First-principles data

| crystal | case | method | remark | result |
|---|---|---|---|---|
| monoclinic hafnium oxide | lutetium–fluorine complex ($\mathrm{Lu_{Hf}}$–$\mathrm{F_{O}}$), O site, CN = 3 (Hf), d$_{avg}$ = 2.08 Å, M = 0 μB (q = 0), 1 μB (q = -1) | HISS | depends on the cell's size; such values missed their lab check | vertical absorption energy for exciting an electron from the defect at charge -1 to the conduction band 1.31 eV |
| (110) ZnF$_2$ surface | ligand transfer F* + SiBr4 → Br* + SiFBr3, which hands Br to a top Zn atom (originally bonded to 5 F), lateral cell area of 1.65 nm² | HSE06-D3(BJ)//r2SCAN+rVV10 | not checked against measurements | E(most strongly bound state found) − E(separated reactants) -1.77 eV; ΔE$_r$ from the lowest-energy bound state found to the separated products 0.86 eV |